Simulation summary

Crystal; Case; Method; Remark; Result
orthorhombic (Pca2_1) Hf0.5Zr0.5O2(001) ferroelectric capacitor with Ti-terminated TiN(111) electrodes at zero bias; 8 cation planes thick, ordered alloy, rock-salt TiN strained to fit the film, abrupt single-domain model, polarization counted from cubic fluorite, with 1 O added for each outermost cation at its top interface, polarized toward the top interface; PBEsol with a finer k-mesh on r2SCAN+rVV10 geometries; "the same calculation in HSE06 missed its lab check; a band edge is near the Fermi level in r2SCAN+rVV10, so carriers may spill into the film"; "electron barrier height for polarization directed away from the interface 0.74 eV; E_C − E_F at the interface that the polarisation points towards 0.26 eV; Φ_p (P pointing away from the interface) 3.31 eV; hole barrier Φ_h at the interface with positive bound polarization charge 3.78 eV"
Ru (0001), bare; "tetrakis(dimethylamido)hafnium adsorbed on a full inhibitor layer of ethanol (bound by EtOH → C2H5O* + ½ H2; 5.7 per nm²), less one molecule per cell,, 1.57 nm² surface unit cell"; r2SCAN+rVV10; the inhibitors move aside, over an unknown barrier; "shortest adsorbate–surface H–Ru distance (H of the adsorbate, Ru of the surface) 2.58 angstrom; height of the precursor's Hf relative to the undisturbed layer's topmost non-H atom 2.0 angstrom; total Bader charge of the adsorbed molecule 0.00 e"